First-principles data

[r2SCAN] Y4N2S3 [C2/c]: volume = 19.9 Å³ per atom
[r2SCAN] Zr6AlTe2 [#189] (remark: metallic, and in good metals electrons carry most of the heat): K/μ = 2.31, longitudinal acoustic velocity = 5.08 km/s, v_t = 2.66 km/s, average sound speed v_avg = 2.98 km/s, θ_D = 316 K, minimum phonon thermal conductivity = 0.74 W m-1 K-1
[r2SCAN] Cs3PtH5 [#127]: mean Bader effective charge Q_B of Cs = 0.79 e, mean Bader effective charge Q_B of Pt = -0.22 e, mean Bader effective charge Q_B of H = -0.43 e
[r2SCAN + spin-orbit coupling] KNbOCl4 [#5]: SOC-induced valence-band spin splitting = 6 meV, spin-orbit-induced spin splitting in the conduction band = 0.00 meV